Simulation summary

Q: What does DFT (PBEsol) give for Pd<sub>8</sub>SbP<sub>2</sub> (C2/m)?
A: The E<sub>f</sub> is -0.51 eV/atom.

Q: What does SG4 give for Ba<sub>2</sub>HgSbBi (Cmc2<sub>1</sub>) (remark: doubtful: it includes the strain energy of another functional's geometry)?
A: The E<sub>f</sub> is -0.78 eV/atom.

Task: estimate the HSE06 hybrid DFT result for the K-Ga compound KGa (Pnma) (remark: doubtful: it includes the strain energy of another functional's geometry).
Answer: E<sub>f</sub> -0.04 eV/atom

Q: What does HSE06 hybrid DFT give for the Co-In-Ag-Cu compound Co<sub>2</sub>InAg<sub>3</sub>Cu<sub>4</sub> (Amm2) (remark: doubtful: it includes the strain energy of another functional's geometry)?
A: The E<sub>f</sub> is 0.06 eV/atom.

Q: What does MACE-MPA-0 (machine-learned potential) give for the barium calcium tantalum oxide Ba<sub>4</sub>CaTa<sub>3</sub>O<sub>12</sub> (Im-3m)?
A: The E<sub>f</sub> is -3.12 eV/atom.

Q: What does vdW-DF3-opt1 give for ordered Ag<sub>8</sub>Si<sub>0.5</sub>Ge<sub>0.5</sub> (C2/m) (remark: doubtful: it includes the strain energy of another functional's geometry)?
A: The E<sub>f</sub> is 0.05 eV/atom.

Task: estimate the TPSS result for the hafnium zirconium nitride HfZr<sub>2</sub>N<sub>3</sub> (P2<sub>1</sub>/m) (remark: doubtful: it includes the strain energy of another functional's geometry).
Answer: E<sub>f</sub> -1.86 eV/atom

Q: What does r²SCAN+D3(BJ)-ATM give for GaAl2PSb2 (Cm)?
A: The E<sub>f</sub> is -0.34 eV/atom.

Task: estimate the MACE-MPA-0 (machine-learned potential) result for the Ag-Al-Sn compound Ag<sub>21</sub>AlSn<sub>2</sub> (Immm).
Answer: E<sub>f</sub> -0.02 eV/atom

Q: What does r2SCAN meta-GGA give for LaZn<sub>2</sub>GeC (Cmcm)?
A: The E<sub>f</sub> is -0.18 eV/atom.

Q: What does r2SCAN meta-GGA give for the francium copper fluoride FrCuF<sub>3</sub> (I4/mcm)?
A: The E<sub>f</sub> is -2.25 eV/atom.

Task: estimate the DFT (PBEsol) result for the La-Co-Al compound LaCoAl (C2/m).
Answer: E<sub>f</sub> -0.41 eV/atom

Q: What does PET-OMat-S (machine-learned potential) give for Hf4Te3Se (C2)?
A: The E<sub>f</sub> is -0.73 eV/atom.

Task: estimate the DFT-LDA result for the Ti-Nb-Zn compound Ti<sub>2</sub>NbZn<sub>3</sub> (P4/mmm) (remark: doubtful: it includes the strain energy of another functional's geometry).
Answer: E<sub>f</sub> -0.18 eV/atom

Q: What does HSE06 hybrid DFT give for BaH<sub>2</sub>O<sub>7</sub>Cl<sub>2</sub> (C2/c)?
A: The E<sub>f</sub> is -0.83 eV/atom.
Experimentally, BaH2O7Cl2 (C2/c) has a formation enthalpy of -1066 kJ/mol (298 K).

Task: estimate the r2SCAN meta-GGA result for Sb<sub>2</sub>O<sub>3</sub> (P2<sub>1</sub>/c) (remark: doubtful: it includes the strain energy of another functional's geometry).
Answer: E<sub>f</sub> -1.40 eV/atom
Experimentally, Sb2O3 (phase not stated) has a formation enthalpy of -163 kcal/mol (calorimetry).

Task: estimate the r2SCAN meta-GGA result for the hafnium titanium telluride HfTi<sub>2</sub>Te<sub>3</sub> (P-62c).
Answer: E<sub>f</sub> -0.72 eV/atom

Task: estimate the PET-OMat-S (machine-learned potential) result for CdHg<sub>2</sub>C<sub>3</sub>N<sub>6</sub> (C2/m).
Answer: E<sub>f</sub> 0.29 eV/atom

Q: What does vdW-DF-cx give for the yttrium tungsten nitride YWN<sub>3</sub> (C2/m) (remark: doubtful: it includes the strain energy of another functional's geometry)?
A: The E<sub>f</sub> is -1.06 eV/atom.

Task: estimate the DFT-LDA result for the lanthanum hafnium oxide La<sub>2</sub>Hf<sub>3</sub>O<sub>9</sub> (I23) (remark: doubtful: it includes the strain energy of another functional's geometry).
Answer: E<sub>f</sub> -3.74 eV/atom

Q: What does r²SCAN+rVV10 give for CrSeI (Pmmn)?
A: The E<sub>f</sub> is -0.88 eV/atom.

Q: What does DFT (PBEsol) give for Hf<sub>3</sub>Zr<sub>2</sub>C<sub>2</sub>N<sub>3</sub> (I4mm)?
A: The E<sub>f</sub> is -1.58 eV/atom.

Q: What does MACE-MPA-0 (machine-learned potential) give for the potassium indium sulfide KInS<sub>2</sub> (Pna2<sub>1</sub>)?
A: The E<sub>f</sub> is -0.93 eV/atom.

Q: What does PET-OMAD-S (machine-learned potential) give for the Ba-Rh-In compound BaRhIn<sub>2</sub> (Cmcm)?
A: The E<sub>f</sub> is -0.47 eV/atom.